Computed values

Q: What does r²SCAN give for the perfect 0° (screw) dislocation in GaAs [F-43m] (Burgers vector 1/2⟨110⟩, line along ⟨110⟩, core structure: glide set, reconstructed with a double period, dipole array with cores 20 Å apart) (remark: not checked against measurements)?
A: The shortest Ga-As bond length at the dislocation core is 2.39 Å, the upper limit of the gallium–arsenic bond lengths at the core is 2.62 Å, the length of the As-As bond in the dislocation core is 2.59 Å and the length of the Ga-Ga bond in the dislocation core is 2.61 Å.